Crystal & Symmetry & System & Functional & Remark & Result \\
\hline
3C-SiC & F-43m & B on C's site, net spin 1 μB at charge 0 and 0 μB at charge -1 & DD-r2SCAN + one-dimensional multiphonon theory with HSE06 coupling & the carrier changes its orbital on the way; from an extrapolated curve; near or past the s-wave limit, so it only shows fast capture; such values missed their lab check badly, and real capture can be far faster & direct multiphonon capture cross-section at 300 K (hole capture at charge -1) 4.1e-14 cm² \\
adsorbed CH3 on the Si-terminated tetragonal-phase WSi2(112) slab with a preadsorbed CH coverage of 4.8 nm⁻² & - & cell cross-section 1.24 nm^2 & rev-vdW-DF2 & this method missed its lab check on clean surfaces; the surface itself rearranges & adsorption energy (negative if bound) -2.99 eV; change in adsorption energy from the clean surface (positive if weaker) -0.09 eV \\